First-principles data

crystal; space group; method; lowest ω_opt(Γ) (< 0 if imaginary) [cm^-1]; average electronic part of the relative permittivity; zero-frequency electronic refractive index (directional average); birefringence Δn (ne − no)
KLi2F3; I4/mmm; DFT-r2SCAN; 103.5; 1.986; 1.409; 0.001